monoclinic silver plumbite (C2/c), +2.4% biaxial strain in the (010) plane; DFT (r2SCAN); longest Ag–X distance (X = first-shell neighbor) 2.118 angstrom; ε$_{zz}$ (z normal to the (010) plane) -3.490 %
orthorhombic BaCaIrAgN (Imma); DFT (r2SCAN); longest Ag–X distance (X = first-shell neighbor) 3.314 angstrom
monoclinic AgNCO (P2$_{1}$/m), -4.5% uniaxial strain along [100]; r2SCAN+D3(BJ); longest Ag–X distance (X = first-shell neighbor) 2.116 angstrom; mean strain normal to the load axis 1.141 %
wurtz-kesterite Ag$_{2}$ZnSiS$_{4}$, -2% uniaxial strain along [001]; hybrid DFT (HSE06); longest Ag–X distance (X = first-shell neighbor) 2.616 angstrom; mean strain normal to the load axis 0.697 %
orthorhombic Sr$_{2}$Ag$_{2}$AsPO$_{8}$ (Amm2), -1% uniaxial strain along [010]; DFT (r2SCAN); longest Ag–X distance (X = first-shell neighbor) 2.550 angstrom; mean strain normal to the load axis 0.308 %
orthorhombic CaAg$_{2}$ (Imma), -1.5% biaxial strain in the (010) plane; DFT (r2SCAN); longest Ag–X distance (X = first-shell neighbor) 3.408 angstrom; ε$_{zz}$ (z normal to the (010) plane) 1.325 %
monoclinic Ag$_{2}$CdGeTe$_{2}$Se$_{2}$ (C2), -1.5% biaxial strain in the (100) plane; DFT (r2SCAN); longest Ag–X distance (X = first-shell neighbor) 2.782 angstrom; ε$_{zz}$ (z normal to the (100) plane) 2.058 %
monoclinic SrAgO$_{2}$ (C2/m), +1.2% uniaxial strain along [001]; DFT (r2SCAN); longest Ag–X distance (X = first-shell neighbor) 2.093 angstrom; mean strain normal to the load axis -0.326 %
CaAg3Ga2 (Cmmm), +2% biaxial strain in the (001) plane; DFT (r2SCAN); longest Ag–X distance (X = first-shell neighbor) 3.544 angstrom; ε$_{zz}$ (z normal to the (001) plane) -1.273 %
orthorhombic BaAgZn$_{2}$Ga (Imm2), at 4 GPa; DFT (r2SCAN); longest Ag–X distance (X = first-shell neighbor) 2.615 angstrom; relative volume change -6.375 %
orthorhombic AgCNS, -1% biaxial strain in the (001) plane; DFT (r2SCAN); longest Ag–X distance (X = first-shell neighbor) 2.188 angstrom; ε$_{zz}$ (z normal to the (001) plane) 1.596 %
CsKAg2O4 (C2), -1% biaxial strain in the (001) plane; DFT (r2SCAN); longest Ag–X distance (X = first-shell neighbor) 2.015 angstrom; ε$_{zz}$ (z normal to the (001) plane) 0.320 %